Within DFT-r2SCAN, the (100) surface of BaSr3Sb2O (I4mm) (5.0 Å film) is found to have a calculated direct band gap of 0.978 eV.
A Sb dopant on an In site (Sb_In) in fluorite-type AuIn₂ (substitution level 1/16) was studied in DFT-PBEsol, where its N(E) within ~0.4 eV of EF equals 0.337 states/eV per atom.
Within DFT-HSE06, TaWN (P4/nmm, tetragonal) is found to have a N(E) within ~0.4 eV of EF of 0.223 states/eV per atom.
Within r²SCAN+D3(BJ), a free-standing 2D crystal of WSSe (Pnnm, orthorhombic) (1-layer-thick film) is found to have a conduction-band effective mass of 0.31 mₑ.
Within PET-OMat-S (machine-learned potential), CaRuB (P4/nmm, tetragonal) is found to have a lowest zone-centre optic mode frequency (negative when imaginary) of 100.6 cm⁻¹.
Within r²SCAN+D3(BJ), GaCl (gallium monochloride) (C2/m, monoclinic) is found to have a volume of 27.0 Å3/atom.
Within DFT (LDA), F substituting for O (site 1 of 3) in YIrO5 (C2/c) (1 in 20) is found to have a N(E) within ~0.4 eV of EF of 0.602 states/eV per atom.
Within DFT (LDA), Pd₄AuSn (C2/m, monoclinic) is found to have a calculated band gap of 0.00 eV.
Rb₄PtAs₂ (R-3m, rhombohedral) was studied in AM05 (remark: doubtful: it includes the strain energy of another functional's geometry), where its E_form equals -0.38 eV atom⁻¹.
Within DFT-PBEsol, a Ni dopant on an Ir site (Ni_Ir) in IrP₂ (iridium diphosphide) (P2₁/c, monoclinic) (substitution level 1/12) (remark: doubtful) is found to have a calculated max. energy gap near EF of 0.204 eV. Experimentally, undoped IrP2 (arsenopyrite, P21/c) has an optical gap of 1.1 eV (single crystal, 295 K, contains 0.24 wt% Sn and 0.006 wt% Cu, optical absorption).
Within MS-B86bl, a free-standing 2D crystal of Zr₂Se₃Te (C2/m, monoclinic) (1-layer-thick film) is found to have an E_vac − E_VBM of 5.03 eV.
Within DFT-r2SCAN, the (100) face of AgInS₂ (silver indium sulfide) (Pmn2₁, orthorhombic) (6.2 Å slab) is found to have an EA of 4.33 eV.